TaNb2HfO8 (space group Pmmm) by r²SCAN -> average distance from Ta to its 6 nearest neighbors 2.053 Å
In2TaNbO8 (space group P2) by r²SCAN -> average distance from Ta to its 6 nearest neighbors 2.005 Å, average distance from Nb to its 6 nearest neighbors 2.008 Å